Li$_{2}$Tl (Cmcm, no. 63) / LDA / density of states within about 0.4 eV of the Fermi level: 0.298 states/eV per atom
AuCu$_{4}$Si (C2/m, no. 12) / LDA / density of states within about 0.4 eV of the Fermi level: 0.338 states/eV per atom
Sr$_{2}$Zn$_{3}$Al$_{4}$Si (P-4m2, no. 115), neutral Si self-interstitial, 30-atom cell / r2SCAN+SOC / density of states within about 0.4 eV of the Fermi level: 0.298 states/eV per atom
Si$_{11}$C (P-4m2, no. 115), neutral vacant Si site (site 5 of 6), 48-atom cell / HSE06 / density of states within about 0.4 eV of the Fermi level: 0.082 states/eV per atom
TiCu2 (Cmcm), (010) surface, 4.5 Å film / r2SCAN / density of states within about 0.4 eV of the Fermi level: 0.697 states/eV per atom
LaMo11Ir4 (P1), middle pair / MS1 (remark: doubtful: the cells may differ in a second way, such as a distortion that only some of them made, so their differences needn't come from the stated change) / density of states within about 0.4 eV of the Fermi level: 0.957 states/eV per atom
ZrPtZn (P-62m, no. 189) / r2SCAN / density of states within about 0.4 eV of the Fermi level: 0.602 states/eV per atom / shear modulus (Hill average): 52.44 GPa / Young's modulus (Hill average): 141.8 GPa / elastic constant C11: 236.5 GPa / elastic constant C12: 128.5 GPa / elastic constant C13: 136.4 GPa
Ag$_{15}$In$_{4}$Sb (P4/mmm, no. 123), neutral vacant Ag site (site 4 of 6), 40-atom cell / r2SCAN / density of states within about 0.4 eV of the Fermi level: 0.298 states/eV per atom
PdIn (Pm-3m), Si substituting for Pd, 1 in 16 / AM05 / density of states within about 0.4 eV of the Fermi level: 0.339 states/eV per atom
TiSe (P-6m2, no. 187), I dopant on a Se site, 1 in 18 / OFR2 / density of states within about 0.4 eV of the Fermi level: 0.438 states/eV per atom
Ni$_{6}$In$_{2}$Sn$_{3}$Sb (Pmm2, no. 25) / LDA / density of states within about 0.4 eV of the Fermi level: 0.554 states/eV per atom
MgHf$_{4}$S$_{8}$ (C2/m, no. 12) / r2SCAN / density of states within about 0.4 eV of the Fermi level: 0.338 states/eV per atom
TaW$_{5}$Mo$_{3}$ (P-1, no. 2) / BEEF-vdW / density of states within about 0.4 eV of the Fermi level: 0.459 states/eV per atom
NiAu$_{3}$ (P4/mmm, no. 123) / LDA / density of states within about 0.4 eV of the Fermi level: 0.940 states/eV per atom
HfNb$_{2}$CN$_{2}$ (I4mm, no. 107), F dopant on a C site, 1 in 5 / PBEsol / density of states within about 0.4 eV of the Fermi level: 0.376 states/eV per atom
Ga$_{6}$Al$_{2}$N$_{5}$As$_{3}$ (P1, no. 1), neutral interstitial H atom, 32-atom cell / r2SCAN-L / density of states within about 0.4 eV of the Fermi level: 0.106 states/eV per atom